When hexagonal Al2Mn (space group P6/mmm) is calculated with GGA-PBEsol (remark: not the ground state; without LO-TO splitting), the highest phonon wavenumber at q = 0 (without LO–TO splitting) is 459 cm^-1.